Compound	Space group	Method	Result
MnBr2·4H2O	P21/c	r2SCAN+U+rVV10	electric field gradient V_zz at Mn 0.68 ×10²¹ V/m²; quadrupole asymmetry parameter for manganese 0.81; abs(C_Q) for Mn 5.46 MHz; highest nuclear quadrupole resonance frequency of manganese 1.49 MHz
Sc4CS2	Cmmm	r2SCAN	electric field gradient V_zz at C -0.47 ×10²¹ V/m²; quadrupole asymmetry parameter for carbon 0.61; electric field gradient V_zz at S 0.44 ×10²¹ V/m²; quadrupole asymmetry parameter for sulfur 0.06; abs(C_Q) for S 0.734 MHz; highest nuclear quadrupole resonance frequency of sulfur 0.367 MHz
Sr2LaWN4	Pmn21	r2SCAN	electric field gradient V_zz at Sr 4.27 ×10²¹ V/m²; quadrupole asymmetry parameter for strontium 0.82; abs(C_Q) for Sr 31.5 MHz; highest nuclear quadrupole resonance frequency of strontium 4.95 MHz; electric field gradient V_zz at La 9.53 ×10²¹ V/m²; quadrupole asymmetry parameter for lanthanum 0.42
BaTiPt	P4/nmm	r2SCAN	electric field gradient V_zz at Ba -2.54 ×10²¹ V/m²; quadrupole asymmetry parameter for barium 0.00; abs(C_Q) for Ba 14.5 MHz; highest nuclear quadrupole resonance frequency of barium 7.24 MHz; electric field gradient V_zz at Ti 3.10 ×10²¹ V/m²; quadrupole asymmetry parameter for titanium 0.00
KYGe2O6	C2/c	r2SCAN	electric field gradient V_zz at Ge -9.19 ×10²¹ V/m²; quadrupole asymmetry parameter for germanium 0.15; abs(C_Q) for Ge 43.5 MHz; highest nuclear quadrupole resonance frequency of germanium 7.24 MHz
Y2CoIn	P4/mmm	r2SCAN	electric field gradient V_zz at Y 1.02 ×10²¹ V/m²; quadrupole asymmetry parameter for yttrium 0.00; electric field gradient V_zz at Co 2.95 ×10²¹ V/m²; quadrupole asymmetry parameter for cobalt 0.00; abs(C_Q) for Co 30.0 MHz; highest nuclear quadrupole resonance frequency of cobalt 6.43 MHz
Tl3Sn2TaSe6	C2/m	r2SCAN+rVV10	electric field gradient V_zz at Sn -0.89 ×10²¹ V/m²; quadrupole asymmetry parameter for tin 0.37; electric field gradient V_zz at Ta 5.31 ×10²¹ V/m²; quadrupole asymmetry parameter for tantalum 0.55; abs(C_Q) for Ta 407 MHz; highest nuclear quadrupole resonance frequency of tantalum 84.5 MHz
potassium hexachloromanganate(IV)	Fm-3m	r2SCAN+U	electric field gradient V_zz at K 0.00 ×10²¹ V/m²; electric field gradient V_zz at Mn -0.011 ×10²¹ V/m²; quadrupole asymmetry parameter for manganese 0.00; abs(C_Q) for Mn 0.090 MHz; highest nuclear quadrupole resonance frequency of manganese 0.027 MHz; electric field gradient V_zz at Cl 19.2 ×10²¹ V/m²
Zn2GaSn	I-42d	r2SCAN	electric field gradient V_zz at Zn -5.33 ×10²¹ V/m²; quadrupole asymmetry parameter for zinc 0.27; abs(C_Q) for Zn 15.7 MHz; highest nuclear quadrupole resonance frequency of zinc 4.65 MHz; electric field gradient V_zz at Ga -11.7 ×10²¹ V/m²; quadrupole asymmetry parameter for gallium 0.00
YNbSn	P4/nmm	r2SCAN	electric field gradient V_zz at Y -3.33 ×10²¹ V/m²; quadrupole asymmetry parameter for yttrium 0.00; electric field gradient V_zz at Nb 2.24 ×10²¹ V/m²; quadrupole asymmetry parameter for niobium 0.00; abs(C_Q) for Nb 17.3 MHz; highest nuclear quadrupole resonance frequency of niobium 2.89 MHz
Sr4MnPdO8	Cmmm	r2SCAN+U	electric field gradient V_zz at Mn -4.49 ×10²¹ V/m²; quadrupole asymmetry parameter for manganese 0.00; abs(C_Q) for Mn 35.8 MHz; highest nuclear quadrupole resonance frequency of manganese 10.7 MHz
Ca6MgNi	R-3m	r2SCAN	electric field gradient V_zz at Ca -1.49 ×10²¹ V/m²; quadrupole asymmetry parameter for calcium 0.63; abs(C_Q) for Ca 1.47 MHz; highest nuclear quadrupole resonance frequency of calcium 0.302 MHz; electric field gradient V_zz at Mg 0.29 ×10²¹ V/m²; quadrupole asymmetry parameter for magnesium 0.00
AgGa	Pmmn	r2SCAN	electric field gradient V_zz at Ag -1.01 ×10²¹ V/m²; quadrupole asymmetry parameter for silver 0.97; electric field gradient V_zz at Ga -4.63 ×10²¹ V/m²; quadrupole asymmetry parameter for gallium 0.38; abs(C_Q) for Ga 19.1 MHz; highest nuclear quadrupole resonance frequency of gallium 9.81 MHz
Sc2HfTi3N6	C2/m	r2SCAN	electric field gradient V_zz at Sc -0.22 ×10²¹ V/m²; quadrupole asymmetry parameter for scandium 0.23; abs(C_Q) for Sc 1.15 MHz; highest nuclear quadrupole resonance frequency of scandium 0.245 MHz; electric field gradient V_zz at Hf -0.86 ×10²¹ V/m²; quadrupole asymmetry parameter for hafnium 0.52
NH4I3	Pnma	r2SCAN+rVV10	electric field gradient V_zz at N -0.126 ×10²¹ V/m²; quadrupole asymmetry parameter for nitrogen 0.88; abs(C_Q) for N 0.062 MHz; highest nuclear quadrupole resonance frequency of nitrogen 0.061 MHz
TiOsP	P-62m	r2SCAN	electric field gradient V_zz at Ti -2.45 ×10²¹ V/m²; quadrupole asymmetry parameter for titanium 0.61; abs(C_Q) for Ti 14.7 MHz; highest nuclear quadrupole resonance frequency of titanium 3.02 MHz
Gd10Si8O3	P6/mmm	r2SCAN	electric field gradient V_zz at O -6.86 ×10²¹ V/m²; quadrupole asymmetry parameter for oxygen 0.07; abs(C_Q) for O 4.24 MHz; highest nuclear quadrupole resonance frequency of oxygen 1.27 MHz
FeTiV4O12	C2	r2SCAN+U	electric field gradient V_zz at Fe 15.2 ×10²¹ V/m²; quadrupole asymmetry parameter for iron 0.12; electric field gradient V_zz at Ti 1.46 ×10²¹ V/m²; quadrupole asymmetry parameter for titanium 0.79; abs(C_Q) for Ti 8.71 MHz; highest nuclear quadrupole resonance frequency of titanium 1.74 MHz
YVGe	P4/nmm	r2SCAN	electric field gradient V_zz at Y -1.96 ×10²¹ V/m²; quadrupole asymmetry parameter for yttrium 0.00; electric field gradient V_zz at V 0.85 ×10²¹ V/m²; quadrupole asymmetry parameter for vanadium 0.00; abs(C_Q) for V 1.07 MHz; highest nuclear quadrupole resonance frequency of vanadium 0.230 MHz
Li3(TeO3)(OH)	P21/m	r2SCAN+rVV10	electric field gradient V_zz at H 4.53 ×10²¹ V/m²; quadrupole asymmetry parameter for hydrogen 0.02; abs(C_Q) for H 0.313 MHz; highest nuclear quadrupole resonance frequency of hydrogen 0.236 MHz; electric field gradient V_zz at Te -44.5 ×10²¹ V/m²; quadrupole asymmetry parameter for tellurium 0.00
Y2ScAl	Imm2	r2SCAN	electric field gradient V_zz at Sc 3.25 ×10²¹ V/m²; quadrupole asymmetry parameter for scandium 0.02; abs(C_Q) for Sc 17.3 MHz; highest nuclear quadrupole resonance frequency of scandium 3.71 MHz; electric field gradient V_zz at Al 0.39 ×10²¹ V/m²; quadrupole asymmetry parameter for aluminum 0.80
Sr2Rh2ZnGa	Ibam	r2SCAN	electric field gradient V_zz at Sr -0.33 ×10²¹ V/m²; quadrupole asymmetry parameter for strontium 0.39; abs(C_Q) for Sr 2.42 MHz; highest nuclear quadrupole resonance frequency of strontium 0.398 MHz; electric field gradient V_zz at Rh -1.95 ×10²¹ V/m²; quadrupole asymmetry parameter for rhodium 0.21
TiNb2	C2/m	r2SCAN	electric field gradient V_zz at Ti -1.18 ×10²¹ V/m²; quadrupole asymmetry parameter for titanium 0.32; abs(C_Q) for Ti 7.08 MHz; highest nuclear quadrupole resonance frequency of titanium 1.50 MHz
Ca2ScPt7Si3	I-4m2	r2SCAN	electric field gradient V_zz at Ca 0.74 ×10²¹ V/m²; quadrupole asymmetry parameter for calcium 0.84; abs(C_Q) for Ca 0.725 MHz; highest nuclear quadrupole resonance frequency of calcium 0.144 MHz; electric field gradient V_zz at Sc -0.03 ×10²¹ V/m²